With DD-PBE0 on HSE06 geometries, we obtain for a defect pair of Cu in an interstitial position and a Ge-for-Si substitution (Cu$_\text{i}$–Ge$_\text{Si}$) in alpha-quartz SiO$_{2}$ (charge 0, spin 1/2, about C1 symmetry, nucleus: O with 1 Si at 1.60 Å and 1 Ge at 1.76 Å, 3.75 Å from the atom with the most spin) (remark: this charge is never the stable one) an isotropic ¹⁷O hyperfine coupling a of -17.9 MHz, an axial ¹⁷O hyperfine coupling b (A∥ = a + 2b) of -3.65 MHz, a quadrupole coupling eQVzz/h of ¹⁷O of -6.41 MHz and a net spin on the atom (in its Voronoi cell) of 0.019 electrons.

Calculations on a defect pair of a Ta-for-Zr substitution and a Si-for-Zr substitution (Ta$_\text{Zr}$–Si$_\text{Zr}$) in m-ZrO$_{2}$ (charge 0, spin 1/2, about C1 symmetry, nucleus: O with 1 Si at 1.66 Å and 2 Zr at 2.14 to 2.20 Å, 1.66 Å from the atom with the most spin) with DD-PBE0 on HSE06 geometries (remark: this charge is never the stable one) yield an isotropic ¹⁷O hyperfine coupling a of -64.3 MHz, an axial ¹⁷O hyperfine coupling b (A∥ = a + 2b) of -8.75 MHz, a quadrupole coupling eQVzz/h of ¹⁷O of -3.29 MHz and a net spin on the atom (in its Voronoi cell) of 0.055 electrons.

With DD-PBE0 on HSE06 geometries, we obtain for N on O's site next to Ti on Hf's site in HfZrO4 (Pc) (polar orthorhombic phase, Hf and Zr in alternate (001) planes, charge 0, spin 1/2, on the O site with 2 Hf and 1 Zr at a mean 2.11 Å, about C1 symmetry, nucleus: O with 2 Zr at 2.03 to 2.15 Å and 1 Hf at 2.14 Å, 2.88 Å from the atom with the most spin) (remark: this charge is never the stable one) an isotropic ¹⁷O hyperfine coupling a of -6.65 MHz, an axial ¹⁷O hyperfine coupling b (A∥ = a + 2b) of -3.13 MHz, a quadrupole coupling eQVzz/h of ¹⁷O of 1.84 MHz and a net spin on the atom (in its Voronoi cell) of 0.017 electrons.

Calculations on a defect pair of a Sn-for-Hf substitution and a Sn-for-Hf substitution (Sn$_\text{Hf}$–Sn$_\text{Hf}$) in m-HfO$_{2}$ (charge +1, spin 1/2, about C1 symmetry, nucleus: O with 3 Hf at 2.04 to 2.19 Å, 2.65 Å from the atom with the most spin) with r2SCAN on HSE06 geometries (remark: in a test radical the isotropic part was over 25% off the all-electron value) yield an isotropic ¹⁷O hyperfine coupling a of -18.4 MHz and an axial ¹⁷O hyperfine coupling b (A∥ = a + 2b) of -17.5 MHz.